Simulation summary

Q: What does PBE+D3(BJ) give for a 2D sheet of 1T-PtSe2 (space group P-3m1) (3 layers)?
A: The WF is 4.7 eV.

Q: What does DFT (r2SCAN) give for the (0 0 1) surface of AlAg (space group I41/amd) (12.5 Å film)?
A: The WF is 4.6 eV.

Q: What does DFT-PBEsol give for the (001) surface of AuSb2 (space group Pa-3) (10.2 Å film)?
A: The WF is 4.3 eV.

Q: What does DFT (LDA) give for the (0 0 1) surface of CoRh (space group C2/m) (15.8 Å film)?
A: The WF is 5.0 eV.

Q: What does DFT (r2SCAN) give for the (1 0 0) surface of orthorhombic RuB2 (7.1 Å film)?
A: The WF is 4.9 eV.

Q: What does revPBE give for the (001) surface of FeB-type HfSi (space group Pnma) (7.8 Å film)?
A: The WF is 3.9 eV.

Q: What does PW91 give for the (0 0 1) surface of SnTi3 (space group Cmcm) (4.7 Å film)?
A: The WF is 3.9 eV.

Task: estimate the DFT-PBEsol result for the (1 0 0) surface of NiTiGeSi (space group Pmn21) (5.7 Å film).
Answer: WF 4.5 eV

Task: estimate the DFT (LDA) result for the (010) surface of Ta5NbC3N3 (space group Amm2) (13.6 Å film).
Answer: WF 4.8 eV

Q: What does DFT (LDA) give for the (1 1 0) surface of Al2PdAg (space group Fm-3m) (11.1 Å film)?
A: The WF is 4.8 eV.

Q: What does DFT-PBEsol give for the (0 1 0) surface of orthorhombic NiGe (space group Pnma) (6.9 Å film)?
A: The WF is 4.7 eV.

Task: estimate the SCAN result for the (1 1 0) surface of SrB6 (space group Pm-3m) (11.8 Å film).
Answer: WF 4.9 eV
In experiments on SrB6 (Pm-3m), the work function is 2.67 eV (Richardson constant 0.14 A/cm2K2).

Q: What does DFT (r2SCAN) give for the (1 1 0) surface of Sc2CN (space group P4/mmm) (4.6 Å film)?
A: The WF is 4.2 eV.

Q: What does PBE+D3 give for Sn substituting for Sb (site 2 of 2) in a sheet of Sb4S3Te3 (1 in 8) (remark: doubtful)?
A: The WF is 5.1 eV.

Q: What does DFT-PBEsol give for the (0001) surface of YGa3 (space group P63/mmc) (9.0 Å film)?
A: The WF is 3.7 eV.

Task: estimate the DFT-PBEsol result for the (1 0 0) surface of Pb4AuRh (space group I422) (14.2 Å film).
Answer: WF 3.8 eV

Task: estimate the DFT-PBEsol result for the (1 1 1) surface of L12 Ni3Pt (space group Pm-3m) (8.3 Å film).
Answer: WF 5.4 eV

Task: estimate the vdW-DF result for a (110)-oriented film of AlNi (about 8 Å thick, with Si for the outermost Al).
Answer: WF 4.8 eV

Task: estimate the DFT-PBEsol result for the (11-20) surface of ZnMnO2 (space group P-6m2) (7.1 Å film) (remark: not the ground state).
Answer: WF 3.4 eV

Q: What does r2SCAN+rVV10 give for a 2D sheet of ReMoS4 (space group Pm) (2 layers)?
A: The WF is 4.5 eV.

Q: What does DFT-PBEsol give for a (10-10)-oriented film of Nb2C (about 8 Å thick, with Ta for the outermost Nb)?
A: The WF is 3.7 eV.

Q: What does DFT-PBEsol give for the (1 1 0) surface of NiPtRu2 (space group Pmmm) (4.3 Å film)?
A: The WF is 5.4 eV.

Task: estimate the rSCAN result for a 2D sheet of Y2C2IBr.
Answer: WF 4.5 eV

Q: What does WC give for a (0001)-oriented film of AgAu2 (about 14 Å thick ({111} on the underlying cubic axes), with Pd for the outermost Au)?
A: The WF is 5.3 eV.

Q: What does DFT (r2SCAN) give for the (1 1 0) surface of WGeSi (space group I4mm) (9.2 Å film)?
A: The WF is 4.4 eV.

Q: What does DFT (r2SCAN) give for the (11-20) surface of Li2Si (space group R-3m) (4.3 Å film)?
A: The WF is 3.0 eV.

Task: estimate the DFT-PBEsol result for the (010) surface of PdNiGe2 (space group Pmc21) (12.0 Å film).
Answer: WF 4.3 eV

Task: estimate the DFT-PBE result for the (1 0 0) surface of ordered Hf0.5Zr0.5Si2 (space group Pmma) (5.5 Å film).
Answer: WF 4.3 eV

Task: estimate the rev-vdW-DF2 result for the (010) surface of CoNiSi2 (space group Pmc21) (23.0 Å film).
Answer: WF 4.5 eV

Q: What does DFT-PBE give for the (1 0 0) surface of SnAlY2Ge2 (space group C2/m) (20.8 Å film)?
A: The WF is 3.0 eV.

Task: estimate the PW91 result for the (100) surface of CoCuSi2 (space group Pmn21) (12.0 Å film).
Answer: WF 4.5 eV

Task: estimate the DFT-PBE result for the (1 1 1) surface of Zr3Mg (space group Pm-3m) (7.7 Å film).
Answer: WF 4.1 eV